First-principles data

B2GP-PLYP-D3(BJ)//ωB97X-D3(BJ) run on the gas-phase dissociative ionization e⁻ + GeCl3(OiPr) → GeCl3 + OiPr⁺ (rearranged) + 2 e⁻ (remark: not checked against measurements) finished: thermochemical threshold energy at 0 K = 9.42 eV
RPBE//rev-vdW-DF2 run on *CH2C(CH)CH2 + *O → *CH2C(C)CH2 + *OH on Ru(0001) finished: activation barrier from the separately adsorbed reactants = 1.47 eV